Computed values

compound  space group  case  functional  remark  result
quartz (SiO₂)  P3₂21  under biaxial strain of +3.6% in the (0001) plane  GGA-PBEsol  doubtful  harmonic mean of the directional hole effective masses 2.932 m_0
trigonal Zn₆S₅Se  P3m1  -  LAK  -  harmonic mean of the directional hole effective masses 0.505 m_0
Ca2In2O5  Ima2  +0.5% biaxial strain in the (001) plane  GGA-PBE  doubtful  harmonic mean of the directional hole effective masses 0.918 m_0
trigonal Mg₂Cd₂HgS₅  P3m1  lattice fixed to that of Mg₂Cd₂HgSe₅  GGA-PBE  -  harmonic mean of the directional hole effective masses 0.311 m_0
rhombohedral Mg₂GeZn₂O₅  R3m  -  GGA-PBE  -  harmonic mean of the directional hole effective masses 3.927 m_0
NaHSO4  P21/c  -  GGA-PBE  doubtful  harmonic mean of the directional hole effective masses 8.248 m_0
trigonal LaLuAl₂O₆  P3̄m1  at a pressure of 9 GPa  r2SCAN meta-GGA  -  harmonic mean of the directional hole effective masses 2.117 m_0
orthorhombic AgGaSeS  I2₁2₁2₁  -  LAK  -  harmonic mean of the directional hole effective masses 0.549 m_0
M'-type YTaO₄  -  under biaxial strain of +2.4% in the (001) plane  GGA-PBEsol  -  harmonic mean of the directional hole effective masses 2.071 m_0; energy difference ΔE with respect to the unstrained lattice 10.57 meV per atom; average in-plane stress (tensile positive) 5.741 GPa
ScBiSb₂Te₆  -  freestanding sheet  GGA-PBEsol  -  harmonic mean of the directional hole effective masses 0.693 m_0
orthorhombic Si₃GeO₈  Pmmm  -  r²SCAN+rVV10  -  harmonic mean of the directional hole effective masses 1.261 m_0
trigonal Sc₂Ge₂Te₅  P3̄m1  -  GLLB-SC  -  harmonic mean of the directional hole effective masses 0.544 m_0